[r²SCAN] GaPt6Ta (P4/mmm), V_Ta (q = 0), 32-atom cell, μ_i = μ_i(pure element): formation energy = 3.04 eV
[PBEsol+DMFT] rhombohedral perovskite CuLaO3: largest lasting moment of a d shell in the paramagnet = 0.100 μB, largest instantaneous moment of a d shell = 0.941 μB